Calculated properties

When the band of the bend of OH bonded to Si (mixed with the Si-O stretch of OH bonded to Si; motion of the slab's own bonds; the higher in wavenumber of 2 such; one mode per cell) at the reacting site before the step O-MoCl4* + H2O → O-MoCl3(OH)* + HCl (earlier: MoCl5 binds at O-H and loses Cl as HCl) on α-cristobalite SiO2(101) with 4.9 single silanols per nm² (1.6 nm² cell) is calculated with rev-vdW-DF2 (remark: such values missed their lab check in r2SCAN+rVV10), the harmonic wavenumber is 969 cm-1.